crystal; symmetry; case; functional; total magnetic moment per cell [Bohr magnetons]
TiV2MoO10; P4; neutral vanadium vacancy, 28-atom cell; TM; 1